MgMnVP2O8F2 [P-1, no. 2], neutral vacant O site (site 4 of 4), 30 atoms/cell
functional: PBEsol
total magnetization of the cell: 12 Bohr magnetons
largest local spin magnetic moment μ_spin: 3.845 Bohr magnetons